Simulation summary

1. AlIr (Pm$\bar{3}$m, No. 221), bound Ar–vacancy pair, with the vacancy on the Al site,, Ar coordination: 8 Ir + 6 Al: PBEsol on rescaled r2SCAN geometries (remark: not checked against measurements; the real crystal is probably full of vacancies, unlike this ideal one; the small cell strains the interstitial, raising its energy) binding energy of interstitial Ar to the vacancy (positive if they attract, without zero-point energy) 7.36 eV, binding energy of interstitial Ar to the vacancy (positive if they attract, with zero-point energy from r2SCAN) 7.37 eV